Simulation summary

rev-vdW-DF2 predicts that CH2CHCHCCH2(ads) on Mo(111) has a shortest bond from adsorbate C to surface Mo of 2.22 Å and a longest C-C bond length within the adsorbate of 1.48 Å. rev-vdW-DF2 gives Mo/N-terminated β-Mo2N(001) with adsorbed CH3 a shortest bond from adsorbate C to surface Mo of 2.26 Å, a shortest bond from adsorbate H to surface Mo of 2.13 Å and a longest C-H bond length within the adsorbate of 1.14 Å. rev-vdW-DF2 gives CO adsorbed on the (110) facet of tetragonal-phase MoSi2 terminated by molybdenum and silicon a shortest bond from adsorbate C to surface Mo of 2.02 Å and a C-O bond length within the adsorbate of 1.16 Å.